DFT results

Calculations on an In atom (bonded to 6 O at 2.07 to 2.28 Å) in InGaZnO4 in the amorphous phase (quenched, defect-free, sample ID 2) with LAK on r²SCAN geometries (remark: such values missed their lab check, which had only other elements; a learned potential made the glass) yield a ¹¹⁵In quadrupole coupling C_Q (eQV_zz/h) of -148 MHz.